Calculated properties

PBEsol gives NbZn3 (#187) a theoretical energy gap of 0.00 eV.
r²SCAN+SOC gives neutral gold on the zinc site (AuZn) in Ba4Au3Zn (#25) (32 atoms per supercell) a mean density of states in a window of roughly ±0.4 eV centred on EF of 0.727 states/eV per atom.
LDA predicts that the (010) surface of Ca2ScBiO6 (P21/c) (11.5 Å film) has a valence band maximum below the vacuum level of 6.44 eV.
HSE06 predicts that the (110) surface of Rh5Cu (#123) (3.8-Å-thick slab) has a theoretical energy gap of 0.00 eV.